Q: What does r2SCAN+rVV10 give for the Au(100) surface carrying 5.9 adsorbed fluorine atoms per nm², with no termination before adsorption (surface area of 1.34 nm² per cell)?
A: The number of back bonds broken in the simulation cell is 0.

Q: What does r2SCAN+rVV10 give for pristine CoSi2(111) slab with Si-Co-Si trilayer termination after N adsorption at 3.6 per nm² (surface area of 1.10 nm² per cell) (remark: a rebuilt layer, which a real surface needn't reach; this coverage is unstable against its neighbours, or a lower structure was missed)?
A: The number of back bonds broken in the simulation cell is 30.

Q: What does r2SCAN+rVV10 give for hydroxylated α-Al2O3(1-102), with 4.1 terminal OH and 4.1 bridging OH per nm², after adsorbing 0.8 HCl per nm² (surface area of 1.22 nm² per cell) (remark: the starting surface has a lower form)?
A: The number of back bonds broken in the simulation cell is 0.

Q: What does r2SCAN+rVV10 give for the initially bare NiSi(010) surface (Pnma, shortest axis b) at an adsorbed N coverage of 14.2 nm⁻² (surface area of 1.13 nm² per cell) (remark: a rebuilt layer, which a real surface needn't reach; the starting surface has a lower form)?
A: The number of back bonds broken in the simulation cell is 61.

Q: What does r2SCAN+rVV10 give for initially bare Cu(100), after adsorbing 15.8 F per nm² (1.01 nm² cell) (remark: a rebuilt layer, which a real surface needn't reach)?
A: The number of back bonds broken in the simulation cell is 19.

Q: What does r2SCAN+rVV10 give for initially bare Cu2O(111), after adsorbing 9.7 HBr per nm² (1.24 nm² cell) (remark: a rebuilt layer, which a real surface needn't reach)?
A: The number of back bonds broken in the simulation cell is 33.

Q: What does r2SCAN+rVV10 give for β-Si3N4(10-10) after adsorption of 1.5 hydrogen atoms per nm² on the clean surface (surface area of 1.32 nm² per cell)?
A: The number of back bonds broken in the simulation cell is 0.

Task: estimate the r2SCAN+rVV10 result for 4H-SiC(000-1), with one H on each top C atom, after adsorbing 6.1 O per nm² (0.98 nm² cell) (remark: a rebuilt layer, which a real surface needn't reach; on the hexagonally stacked one of this polytype's two terraces; this coverage is unstable against its neighbours, or a lower structure was missed).
Answer: number of back bonds broken in the simulation cell 7

Q: What does r2SCAN+rVV10 give for initially clean rutile GeO2(110) with 5.6 O atoms per nm² each replaced by 2 F atoms (surface area of 1.07 nm² per cell) (remark: sensitive to the slab's thickness)?
A: The number of back bonds broken in the simulation cell is 0.

Q: What does r2SCAN+rVV10 give for α-cristobalite SiO2(101) in reconstructed form, with surface NH2, after adsorption of 1.2 HCl per nm² (surface area of 1.63 nm² per cell) (remark: the surface is metastable, as it has a lower form)?
A: The number of back bonds broken in the simulation cell is 0.

Q: What does r2SCAN+rVV10 give for InP (110) surface, bare before adsorption, with 10.9 × 10¹⁴ I atoms/cm² adsorbed (surface area of 1.47 nm² per cell) (remark: a rebuilt layer, which a real surface needn't reach)?
A: The number of back bonds broken in the simulation cell is 16.

Task: estimate the r2SCAN+rVV10 result for originally adsorbate-free bixbyite Y2O3(111) following oxygen-to-bromine exchange (4.6 O removed per nm², 2 Br added per O removed) (surface area of 1.94 nm² per cell) (remark: a rebuilt layer, which a real surface needn't reach).
Answer: number of back bonds broken in the simulation cell 6

Task: estimate the r2SCAN+rVV10 result for GaAs (110) surface, bare before adsorption, with 26.6 × 10¹⁴ O atoms/cm² adsorbed (surface area of 1.35 nm² per cell) (remark: a rebuilt layer, which a real surface needn't reach).
Answer: number of back bonds broken in the simulation cell 45

Q: What does r2SCAN+rVV10 give for initially bare Ag(100), after adsorbing 0.8 F per nm² (1.33 nm² cell)?
A: The number of back bonds broken in the simulation cell is 0.

Task: estimate the r2SCAN+rVV10 result for mixed Cl/F-terminated Ge(100)-(2×1), made from the one-Cl-per-dimer-atom surface by replacing 1.6 Cl per nm² with F (surface area of 1.28 nm² per cell).
Answer: number of back bonds broken in the simulation cell 0

Q: What does r2SCAN+rVV10 give for the Ru(10-10) surface carrying 6.5 adsorbed hydrogen atoms per nm², with no termination before adsorption (surface area of 0.92 nm² per cell) (remark: its electronic state is in doubt; r2SCAN+rVV10's magnetism here may be an artefact)?
A: The number of back bonds broken in the simulation cell is 0.

Task: estimate the r2SCAN+rVV10 result for the Ta(110) surface carrying 3.3 adsorbed oxygen atoms per nm², with no termination before adsorption (surface area of 0.92 nm² per cell).
Answer: number of back bonds broken in the simulation cell 0

Q: What does r2SCAN+rVV10 give for initially bare Al(100), after adsorbing 9.4 I per nm² (1.27 nm² cell) (remark: a rebuilt layer, which a real surface needn't reach)?
A: The number of back bonds broken in the simulation cell is 38.

Task: estimate the r2SCAN+rVV10 result for fluorinated rutile TiO2(110) (reconstructed, terminal and bridging F) with 3.5 O per nm² each replaced by 2 F (surface area of 1.15 nm² per cell) (remark: a rebuilt layer, which a real surface needn't reach; sensitive to the slab's thickness).
Answer: number of back bonds broken in the simulation cell 15

Task: estimate the r2SCAN+rVV10 result for bare 2×2-reconstructed Si(111) containing adatoms and rest atoms, following iodine adsorption to 11.7 × 10¹⁴ cm⁻² (surface area of 1.53 nm² per cell) (remark: a rebuilt layer, which a real surface needn't reach).
Answer: number of back bonds broken in the simulation cell 15

Task: estimate the r2SCAN+rVV10 result for initially bare amorphous InGaZnO4, after replacing 3.4 O per nm² by 2 F each (1.16 nm² cell) (remark: a rebuilt layer, which a real surface needn't reach; one patch of a glass that a learned potential made).
Answer: number of back bonds broken in the simulation cell 4